Computed values

PBEsol+D3(BJ) gives In3Al2GaS2Se4 (Cm, monoclinic) (remark: doubtful: it includes the strain energy of another functional's geometry) an enthalpy of mixing ΔH_mix from the Cm end members In3Ga3S2Se4 and In3Al3S2Se4 of -0.646 meV per atom.
r2SCAN+D3(BJ) predicts that In3AlGa2S2Se4 (Cm, monoclinic) (remark: doubtful: it includes the strain energy of another functional's geometry) has an enthalpy of mixing ΔH_mix from the Cm end members In3Ga3S2Se4 and In3Al3S2Se4 of 3.649 meV per atom.